Simulation summary

compound; system; method; remark; result
bare W(110) slab; "reaction Hf(NMe2)4 → C8H23HfN4* + H* (by C-H scission; Hf(NMe2)4 = tetrakis(dimethylamido)hafnium) at a full inhibitor layer of pinacolborane (bound by HBpin → BC6H12O2* + ½ H2; 2.7 per nm²), A = 1.48 nm², P = 10 Pa"; transition-state theory on rev-vdW-DF2//r2SCAN+rVV10; "not checked against measurements; with estimated vibrations"; "Arrhenius activation energy Ea with the adsorbed state as initial state, T = 250 °C 2.17 eV; log10 of the first-order rate constant for reaction of the adsorbed species, in s⁻¹, at 250 °C -12.4; log10 of the reaction probability at 250 °C -26.2"
non-crystalline HfO2 with 6.7 surface OH groups per square nanometer; "(cyclopentadienyl)trimethoxohafnium adsorbed on a full inhibitor layer of acetylacetone (enol) (bound by Hacac + OH* → C5H7O2* + H2O; 3.3 per nm²), 1.19 nm² surface unit cell"; ωB97M-V//r2SCAN+rVV10; "not checked against measurements; one patch of a glass that a learned potential made"; adsorption energy for molecular (undissociated) adsorption, negative if favourable -0.84 eV
AlN(0001), with NH2 on three in four of the top Al atoms and NH3 on the rest, carrying the product of Ru(C6H6)(chd) → Ru(C6H6)* + chd; H2 adsorbed, 1.00 nm² surface unit cell; r2SCAN+rVV10; "its electronic state is in doubt; the polar slab has an unscreened field; the precursor's own reaction is doubtful; the reference surface relaxed to a lower form"; "closest-contact distance r_min from adsorbate H to surface H 2.33 Å; net Bader charge of the adsorbed molecule 0.00 e"
bare Ru(0001) slab; "reaction Ru(tmm)(CO)3 → Ru(tmm)(CO)2* + CO* (Ru(tmm)(CO)3 = tricarbonyl(trimethylenemethane)ruthenium) at a full inhibitor layer of 1,2-ethanedithiol (bound by ethanedithiol → C2H5S2* + ½ H2; 3.2 per nm²), less one molecule per cell,, 1.57 nm² surface unit cell"; r2SCAN+rVV10; "not checked against measurements; other bonds change too"; energy change of reaction from isolated reactants to adsorbed products -2.51 eV